According to r²SCAN molecular dynamics, the recoil ejection of Cl from the surface of surface obtained by adding 4.8 Cl atoms per nm² to bare Al(111) (T = 0 K, cell area A = 0.83 nm², E<sub>recoil</sub> = 6.594 eV, outward and ⊥ surface, outermost Cl bound to 1 surface Al, single trajectory) has a maximum restoring force on the Cl atom of 3.10 eV/Å, a chlorine height increase Δh at peak force of 0.52 Å, a θ<sub>exit</sub> (from the surface normal, as the Cl comes clear) of 3 deg, a lateral kinetic energy of the Cl atom as it clears the surface of 0.00 eV, a total kinetic energy of the slab atoms at the moment the Cl comes clear of 0.67 eV and a largest slab-atom displacement at the moment the ejected Cl comes clear of 0.55 Å.
According to r²SCAN molecular dynamics, the recoil ejection of Cl from the surface of (100) silicon substrate, originally bare with buckled dimers in a p(2×2) pattern, that has taken up 3.4 × 10¹⁴ Cl atoms cm⁻² (T = 0 K, cell area A = 1.18 nm², E<sub>recoil</sub> = 5.085 eV, outward and ⊥ surface, outermost Cl bound to 1 surface Si, single trajectory) has a maximum restoring force on the Cl atom of 2.68 eV/Å, a chlorine height increase Δh at peak force of 0.60 Å, a θ<sub>exit</sub> (from the surface normal, as the Cl comes clear) of 19 deg, a lateral kinetic energy of the Cl atom as it clears the surface of 0.06 eV, a total kinetic energy of the slab atoms at the moment the Cl comes clear of 0.33 eV and a largest slab-atom displacement at the moment the ejected Cl comes clear of 0.54 Å.
At the r²SCAN molecular dynamics level, the recoil ejection of Cl from the surface of (100)-oriented Si<sub>0.5</sub>Ge<sub>0.5</sub> (2×1 surface reconstruction, termination of 1 Cl/dimer atom) (kick 25° from the outward normal at a random open azimuth to the Cl atom, which has 1 Cl-Ge bond to the surface and is outermost, 1.22 nm² cell at 0 K, one trajectory after a recoil of 4.577 eV) shows a maximum restoring force on the Cl atom of 2.38 eV/Å, a chlorine height increase Δh at peak force of 0.61 Å, a θ<sub>exit</sub> (from the surface normal, as the Cl comes clear) of 54 deg, a lateral kinetic energy of the Cl atom as it clears the surface of 0.55 eV, a total kinetic energy of the slab atoms at the moment the Cl comes clear of 0.12 eV and a largest slab-atom displacement at the moment the ejected Cl comes clear of 0.44 Å.
At the r²SCAN molecular dynamics level, the recoil ejection of Cl from the surface of initially bare TiN(100), then modified (N replaced by 3 Cl: 2.8 per nm²) (outermost Cl atom with 2 Cl-Ti bonds to the surface, 6.832 eV recoil along the outward surface normal, 0.71 nm² cell, 0 K, single trajectory) (remark: the fragment may still share charge with the slab where its flight was stopped) shows a maximum restoring force on the Cl atom of 1.68 eV/Å, a chlorine height increase Δh at peak force of 1.42 Å, a θ<sub>exit</sub> (from the surface normal, as the Cl comes clear) of 37 deg, a lateral kinetic energy of the Cl atom as it clears the surface of 0.69 eV, a total kinetic energy of the slab atoms at the moment the Cl comes clear of 0.36 eV and a largest slab-atom displacement at the moment the ejected Cl comes clear of 0.57 Å.
At the r²SCAN molecular dynamics level, the recoil ejection of Cl from the surface of Cl-terminated Ge(100)-(2×1) (one Cl per dimer atom) (T = 0 K, cell area A = 1.28 nm², E<sub>recoil</sub> = 4.043 eV, outward and ⊥ surface, outermost Cl bound to 1 surface Ge, single trajectory) shows a maximum restoring force on the Cl atom of 2.43 eV/Å, a chlorine height increase Δh at peak force of 0.58 Å, a θ<sub>exit</sub> (from the surface normal, as the Cl comes clear) of 23 deg, a lateral kinetic energy of the Cl atom as it clears the surface of 0.06 eV, a total kinetic energy of the slab atoms at the moment the Cl comes clear of 0.19 eV and a largest slab-atom displacement at the moment the ejected Cl comes clear of 0.48 Å.
At the r²SCAN molecular dynamics level, the recoil ejection of Cl from the surface of hydroxylated monoclinic HfO2(-111), with 2.3 terminal OH and 2.3 bridging OH per nm², then modified (OH replaced by Cl: 3.1 per nm²) (6.889 eV Cl recoil perpendicular to and away from the surface, site 0.28 Å below the outermost atom, 2 Cl–Hf surface bonds, cell area 1.31 nm², 0 K, one run) (remark: the fragment may still share charge with the slab where its flight was stopped) shows a maximum restoring force on the Cl atom of 2.33 eV/Å, a chlorine height increase Δh at peak force of 0.78 Å, a θ<sub>exit</sub> (from the surface normal, as the Cl comes clear) of 13 deg, a lateral kinetic energy of the Cl atom as it clears the surface of 0.10 eV, a total kinetic energy of the slab atoms at the moment the Cl comes clear of 0.18 eV and a largest slab-atom displacement at the moment the ejected Cl comes clear of 0.29 Å.
At the r²SCAN molecular dynamics level, the recoil ejection of Cl from the surface of surface obtained by adding 11.9 Cl atoms per nm² to bare Ru(0001) (T = 0 K, cell area A = 0.76 nm², E<sub>recoil</sub> = 2.976 eV, outward and ⊥ surface, outermost Cl bound to 1 surface Ru, single trajectory) shows a maximum restoring force on the Cl atom of 1.51 eV/Å, a chlorine height increase Δh at peak force of 0.56 Å, a θ<sub>exit</sub> (from the surface normal, as the Cl comes clear) of 1 deg, a lateral kinetic energy of the Cl atom as it clears the surface of 0.00 eV, a total kinetic energy of the slab atoms at the moment the Cl comes clear of 0.08 eV and a largest slab-atom displacement at the moment the ejected Cl comes clear of 0.11 Å.